1. ordered Cd0.8Hg0.2Se0.2Te0.8 in Cm, Cd-site Ga (site 4 of 4), 1/12 substitution: r2SCAN meta-GGA a 7.945 Å, b lattice parameter 4.587 Å, cell parameter along the c axis 18.80 Å, average distance from the dopant site to its 4 nearest neighbors 2.740 Å, per-atom volume change ΔV/V_0 -0.126 %
2. ordered InTe0.5Se0.5 in R-3m, Se-site P, 1/7 substitution: r2SCAN meta-GGA a 4.264 Å, cell parameter along the c axis 20.77 Å, average distance from the dopant site to its 6 nearest neighbors 2.811 Å, per-atom volume change ΔV/V_0 -1.612 %